DFT results

formula, space group, method, ρ [g/cc], energy relative to competing phases [meV per atom], cohesive energy (E_coh) [eV/atom]
inverse spinel MgIn₂O₄, Imma, r²SCAN, 6.02, 33, 4.69